With r²SCAN, we obtain for a Zn atom (with a share of the trapped electrons; neighbours O at 1.93 and 2.05 Å; nearest metal Zn at 2.58 Å; 1.93 Å from the defect) at an O vacancy holding one H (charge -1; as H on metal; the missing O was bonded to 2 In and 2 Zn; nearest metals Zn at 1.9 Å, In at 1.9 Å, Zn at 2.1 Å, In at 2.4 Å and Zn at 2.7 Å) in amorphous In-Zn-O with In:Zn = 1:3 (remark: not checked against measurements; a learned potential made the glass; it may ionize in a larger cell; metals trap two of the electrons, and in HSE06 such forms are almost never as stable as charge +1; without the cell's charged background, about 0.2 eV higher per unit of positive charge; with the core hole its sign may differ) an initial-state Zn 1s binding-energy shift (relative to its element's mean in the defect-free film) of 1.18 eV and an initial-state Zn 1s binding-energy shift (relative to the same atom without the defect) of -0.03 eV.